At the r2SCAN+U level, barium nickel pyrophosphate (space group P-1) shows a bulk over shear modulus of 1.73, a longitudinal sound speed of 5.08 km/s, a transverse sound speed of 2.90 km/s, a mean sound speed of 3.22 km/s, a Debye temperature of 408 K and a minimum lattice thermal conductivity of 1.1 W/(m K).
According to DFT-r2SCAN, CsSn2(AsO4)3 (space group R-3c) has a bulk over shear modulus of 2.28, a longitudinal sound speed of 5.83 km/s, a transverse sound speed of 3.07 km/s, a mean sound speed of 3.43 km/s, a Debye temperature of 410 K and a minimum lattice thermal conductivity of 1.1 W/(m K).
According to r2SCAN+rVV10, Mo2CrTe2Se4 (space group Pc) (remark: metallic, and in good metals electrons carry most of the heat) has a bulk over shear modulus of 1.83, a longitudinal sound speed of 3.35 km/s, a transverse sound speed of 1.89 km/s, a mean sound speed of 2.10 km/s, a Debye temperature of 222 K and a minimum lattice thermal conductivity of 0.50 W/(m K).
According to r2SCAN+U+rVV10, FeKH4P4O14 (space group P-1) has a bulk over shear modulus of 1.61, a longitudinal sound speed of 5.22 km/s, a transverse sound speed of 3.04 km/s, a mean sound speed of 3.37 km/s, a Debye temperature of 449 K and a minimum lattice thermal conductivity of 1.3 W/(m K).
At the DFT-r2SCAN level, AlZn2AgO4 (space group I-42m) shows a bulk over shear modulus of 4.22, a longitudinal sound speed of 5.71 km/s, a transverse sound speed of 2.43 km/s, a mean sound speed of 2.74 km/s, a Debye temperature of 355 K and a minimum lattice thermal conductivity of 1.1 W/(m K).
At the DFT-r2SCAN level, edenharterite (PbTlAs3S6) shows a bulk over shear modulus of 1.90, a longitudinal sound speed of 2.53 km/s, a transverse sound speed of 1.41 km/s, a mean sound speed of 1.57 km/s, a Debye temperature of 158 K and a minimum lattice thermal conductivity of 0.34 W/(m K).
At the DFT-r2SCAN level, Cu3RbO2 (space group P-3m1) shows a bulk over shear modulus of 2.27, a longitudinal sound speed of 2.73 km/s, a transverse sound speed of 1.44 km/s, a mean sound speed of 1.61 km/s, a Debye temperature of 178 K and a minimum lattice thermal conductivity of 0.43 W/(m K).
At the DFT-r2SCAN level, Pd3Ta2S8 (space group Pbam) shows a bulk over shear modulus of 1.32, a longitudinal sound speed of 3.12 km/s, a transverse sound speed of 1.91 km/s, a mean sound speed of 2.11 km/s, a Debye temperature of 228 K and a minimum lattice thermal conductivity of 0.51 W/(m K).
According to r2SCAN+rVV10, calcium hydride bromide (space group P4/nmm) has a bulk over shear modulus of 1.38, a longitudinal sound speed of 4.09 km/s, a transverse sound speed of 2.48 km/s, a mean sound speed of 2.74 km/s, a Debye temperature of 305 K and a minimum lattice thermal conductivity of 0.70 W/(m K).
At the DFT-r2SCAN level, Ca3SiO4Cl2 (space group P21/c) shows a bulk over shear modulus of 1.49, a longitudinal sound speed of 5.57 km/s, a transverse sound speed of 3.31 km/s, a mean sound speed of 3.67 km/s, a Debye temperature of 423 K and a minimum lattice thermal conductivity of 1.0 W/(m K).
At the DFT-r2SCAN level, Ga4AuNi (space group P4/mmm) (remark: metallic, and in good metals electrons carry most of the heat) shows a bulk over shear modulus of 2.91, a longitudinal sound speed of 4.21 km/s, a transverse sound speed of 2.04 km/s, a mean sound speed of 2.29 km/s, a Debye temperature of 267 K and a minimum lattice thermal conductivity of 0.71 W/(m K).
At the r2SCAN+rVV10 level, C13H18N4S (space group P-1) shows a bulk over shear modulus of 2.76, a longitudinal sound speed of 3.45 km/s, a transverse sound speed of 1.71 km/s, a mean sound speed of 1.92 km/s, a Debye temperature of 274 K and a minimum lattice thermal conductivity of 0.88 W/(m K).
At the DFT-r2SCAN level, LaYGa4 (space group I-4m2) (remark: metallic, and in good metals electrons carry most of the heat) shows a bulk over shear modulus of 1.46, a longitudinal sound speed of 4.88 km/s, a transverse sound speed of 2.92 km/s, a mean sound speed of 3.23 km/s, a Debye temperature of 342 K and a minimum lattice thermal conductivity of 0.75 W/(m K).
According to DFT-r2SCAN, Sc2AsO2 (space group I4/mmm) (remark: metallic, and in good metals electrons carry most of the heat) has a bulk over shear modulus of 3.46, a longitudinal sound speed of 5.60 km/s, a transverse sound speed of 2.56 km/s, a mean sound speed of 2.88 km/s, a Debye temperature of 347 K and a minimum lattice thermal conductivity of 0.97 W/(m K).
At the r2SCAN+U level, CrOF (space group P21/c) shows a bulk over shear modulus of 2.09, a longitudinal sound speed of 7.62 km/s, a transverse sound speed of 4.12 km/s, a mean sound speed of 4.60 km/s, a Debye temperature of 627 K and a minimum lattice thermal conductivity of 1.9 W/(m K).
At the r2SCAN+rVV10 level, KAlSb4 (space group Pnma) shows a bulk over shear modulus of 1.44, a longitudinal sound speed of 3.27 km/s, a transverse sound speed of 1.97 km/s, a mean sound speed of 2.18 km/s, a Debye temperature of 202 K and a minimum lattice thermal conductivity of 0.39 W/(m K).